DFT results

TlCaPO$_{4}$ (P2$_{1}$/m); r2SCAN+rVV10 shifted to the HSE06 gap; onset of direct absorption at 1 per μm 5.46 eV; theoretical onset above band gap 0.05 eV; onset of direct absorption at 10 per μm 5.81 eV; direct absorption at 589 nm 0.00 per μm; efficiency of an ideal solar cell 0.5 μm thick by direct absorption 0.0 %
Mg$_{30}$MnFeO$_{32}$ (P4/mmm); r2SCAN+U shifted to the HSE06 gap; onset of direct absorption at 1 per μm 4.81 eV; theoretical onset above band gap 1.04 eV; onset of direct absorption at 10 per μm 6.34 eV; direct absorption at 589 nm 0.00 per μm; efficiency of an ideal solar cell 0.5 μm thick by direct absorption 0.0 %
GeTa$_{2}$O$_{6}$ (Cc); r2SCAN shifted to the HSE06 gap; onset of direct absorption at 1 per μm 3.37 eV; theoretical onset above band gap 0.04 eV; onset of direct absorption at 10 per μm 3.75 eV; direct absorption at 589 nm 0.00 per μm; efficiency of an ideal solar cell 0.5 μm thick by direct absorption 1.8 %
BaSrSiS$_{4}$ (P2$_{1}$/m); r2SCAN+rVV10 shifted to the HSE06 gap; onset of direct absorption at 1 per μm 4.35 eV; theoretical onset above band gap 0.39 eV; onset of direct absorption at 10 per μm 4.90 eV; direct absorption at 589 nm 0.00 per μm; efficiency of an ideal solar cell 0.5 μm thick by direct absorption 0.0 %
Na$_{2}$ReN$_{3}$ (Cmc2$_{1}$); r2SCAN shifted to the HSE06 gap; onset of direct absorption at 1 per μm 2.88 eV; theoretical onset above band gap 0.19 eV; onset of direct absorption at 10 per μm 3.72 eV; direct absorption at 589 nm 0.00 per μm; efficiency of an ideal solar cell 0.5 μm thick by direct absorption 5.6 %
C6H12Ga4O18P6 (P-1); r2SCAN+rVV10 shifted to the HSE06 gap; onset of direct absorption at 1 per μm 7.17 eV; theoretical onset above band gap 0.46 eV; onset of direct absorption at 10 per μm 7.81 eV; direct absorption at 589 nm 0.00 per μm; efficiency of an ideal solar cell 0.5 μm thick by direct absorption 0.0 %
BaY$_{4}$Si$_{3}$O$_{13}$ (P6$_{3}$); r2SCAN shifted to the HSE06 gap; onset of direct absorption at 1 per μm 6.71 eV; theoretical onset above band gap 0.47 eV; onset of direct absorption at 10 per μm 7.19 eV; direct absorption at 589 nm 0.00 per μm; efficiency of an ideal solar cell 0.5 μm thick by direct absorption 0.0 %
Tl2HgUCl6 (P1); r2SCAN+U shifted to the HSE06 gap; onset of direct absorption at 1 per μm 3.45 eV; theoretical onset above band gap 0.50 eV; onset of direct absorption at 10 per μm 5.06 eV; direct absorption at 589 nm 0.00 per μm; efficiency of an ideal solar cell 0.5 μm thick by direct absorption 0.9 %
CsLuZnSe$_{3}$ (Cmcm); r2SCAN+rVV10 shifted to the HSE06 gap; onset of direct absorption at 1 per μm 3.22 eV; theoretical onset above band gap 0.15 eV; onset of direct absorption at 10 per μm 3.87 eV; direct absorption at 589 nm 0.00 per μm; efficiency of an ideal solar cell 0.5 μm thick by direct absorption 2.4 %
C11H16O2S5 (P21); r2SCAN+rVV10 shifted to the HSE06 gap; onset of direct absorption at 1 per μm 3.22 eV; theoretical onset above band gap 0.01 eV; onset of direct absorption at 10 per μm 3.26 eV; direct absorption at 589 nm 0.00 per μm; efficiency of an ideal solar cell 0.5 μm thick by direct absorption 2.7 %
Ni3V2O8 (Cmce); r2SCAN+U shifted to the HSE06 gap; onset of direct absorption at 1 per μm 4.01 eV; theoretical onset above band gap 0.11 eV; onset of direct absorption at 10 per μm 4.28 eV; direct absorption at 589 nm 0.00 per μm; efficiency of an ideal solar cell 0.5 μm thick by direct absorption 0.0 %
BaMg$_{2}$Si$_{2}$O$_{7}$ (C2/c); r2SCAN shifted to the HSE06 gap; onset of direct absorption at 1 per μm 6.97 eV; theoretical onset above band gap 0.49 eV; onset of direct absorption at 10 per μm 7.89 eV; direct absorption at 589 nm 0.00 per μm; efficiency of an ideal solar cell 0.5 μm thick by direct absorption 0.0 %
C$_{26}$H$_{29}$NO$_{6}$ (P1); r2SCAN+rVV10 shifted to the HSE06 gap; onset of direct absorption at 1 per μm 4.61 eV; theoretical onset above band gap 0.01 eV; onset of direct absorption at 10 per μm 4.93 eV; direct absorption at 589 nm 0.00 per μm; efficiency of an ideal solar cell 0.5 μm thick by direct absorption 0.0 %
NaLi$_{3}$V$_{4}$O$_{12}$ (C2); r2SCAN shifted to the HSE06 gap; onset of direct absorption at 1 per μm 4.74 eV; theoretical onset above band gap 0.09 eV; onset of direct absorption at 10 per μm 4.84 eV; direct absorption at 589 nm 0.00 per μm; efficiency of an ideal solar cell 0.5 μm thick by direct absorption 0.0 %
InCr(BO3)2 (R-3); r2SCAN+U shifted to the HSE06 gap; onset of direct absorption at 1 per μm 5.12 eV; theoretical onset above band gap 0.11 eV; onset of direct absorption at 10 per μm 5.35 eV; direct absorption at 589 nm 0.00 per μm; efficiency of an ideal solar cell 0.5 μm thick by direct absorption 0.0 %
C$_{10}$H$_{8}$Cl$_{2}$N$_{8}$Zn (Cc); r2SCAN+rVV10 shifted to the HSE06 gap; onset of direct absorption at 1 per μm 4.58 eV; theoretical onset above band gap 0.09 eV; onset of direct absorption at 10 per μm 4.62 eV; direct absorption at 589 nm 0.00 per μm; efficiency of an ideal solar cell 0.5 μm thick by direct absorption 0.0 %
NaLiTeCl6 (P-31c); r2SCAN shifted to the HSE06 gap+SOC; onset of direct absorption at 1 per μm 3.66 eV; theoretical onset above band gap 0.07 eV; onset of direct absorption at 10 per μm 3.66 eV; direct absorption at 589 nm 0.00 per μm; efficiency of an ideal solar cell 0.5 μm thick by direct absorption 0.7 %
Rb$_{2}$RhAgH$_{6}$ (P$\bar{3}$m1); r2SCAN shifted to the HSE06 gap; onset of direct absorption at 1 per μm 3.72 eV; theoretical onset above band gap 0.35 eV; onset of direct absorption at 10 per μm 3.77 eV; direct absorption at 589 nm 0.00 per μm; efficiency of an ideal solar cell 0.5 μm thick by direct absorption 0.8 %
MgThUO$_{6}$ (P$\bar{3}$1c); r2SCAN shifted to the HSE06 gap; onset of direct absorption at 1 per μm 4.05 eV; theoretical onset above band gap 0.30 eV; onset of direct absorption at 10 per μm 4.68 eV; direct absorption at 589 nm 0.00 per μm; efficiency of an ideal solar cell 0.5 μm thick by direct absorption 0.0 %
CaIn$_{2}$I$_{2}$Br$_{2}$ (C2/m); r2SCAN+rVV10 shifted to the HSE06 gap; onset of direct absorption at 1 per μm 3.52 eV; theoretical onset above band gap 0.31 eV; onset of direct absorption at 10 per μm 3.70 eV; direct absorption at 589 nm 0.00 per μm; efficiency of an ideal solar cell 0.5 μm thick by direct absorption 1.1 %
BaBiMgF$_{7}$ (P2$_{1}$/c); r2SCAN shifted to the HSE06 gap; onset of direct absorption at 1 per μm 6.94 eV; theoretical onset above band gap 0.07 eV; onset of direct absorption at 10 per μm 7.03 eV; direct absorption at 589 nm 0.00 per μm; efficiency of an ideal solar cell 0.5 μm thick by direct absorption 0.0 %
Tl$_{2}$ReF$_{6}$ (P$\bar{3}$m1); r2SCAN shifted to the HSE06 gap; onset of direct absorption at 1 per μm 4.12 eV; theoretical onset above band gap 0.08 eV; onset of direct absorption at 10 per μm 6.65 eV; direct absorption at 589 nm 0.00 per μm; efficiency of an ideal solar cell 0.5 μm thick by direct absorption 0.0 %
CsLi$_{2}$SbI$_{6}$ (R$\bar{3}$); r2SCAN+rVV10 shifted to the HSE06 gap; onset of direct absorption at 1 per μm 3.32 eV; theoretical onset above band gap 0.05 eV; onset of direct absorption at 10 per μm 3.34 eV; direct absorption at 589 nm 0.00 per μm; efficiency of an ideal solar cell 0.5 μm thick by direct absorption 2.1 %
C$_{4}$H$_{8}$ClNO$_{2}$S (P2$_{1}$/c); r2SCAN+rVV10 shifted to the HSE06 gap; onset of direct absorption at 1 per μm 4.57 eV; theoretical onset above band gap 0.01 eV; onset of direct absorption at 10 per μm 4.64 eV; direct absorption at 589 nm 0.00 per μm; efficiency of an ideal solar cell 0.5 μm thick by direct absorption 0.0 %